{"formula": "NiRu2PtAl4", "sg": "R-3m, No. 166", "xc": "r2SCAN", "CIELAB lightness": 74, "CIELAB red-green coordinate a*": -2, "CIELAB yellow-blue coordinate b*": 5, "CIELAB chroma C*": 5}
{"formula": "HfZr4Co5", "sg": "P4/mmm", "xc": "r2SCAN", "minimum hafnium–cobalt bond distance d_min [angstrom]": 2.75, "minimum zirconium–cobalt bond distance d_min [angstrom]": 2.77}
{"formula": "Zr3SnO", "sg": "Cmcm, No. 63", "xc": "r2SCAN", "minimum zirconium–oxygen bond distance d_min [angstrom]": 2.30, "minimum zirconium–tin bond distance d_min [angstrom]": 2.93}
{"formula": "YPt5", "sg": "P6/mmm, No. 191", "xc": "r2SCAN", "occupation n_4d per Y atom": 1.8, "Y 4d-band center vs. E_F (occupied states) [eV]": -3.30, "occupation n_5d per Pt atom": 8.9, "Pt 5d-band center vs. E_F (occupied states) [eV]": -3.49}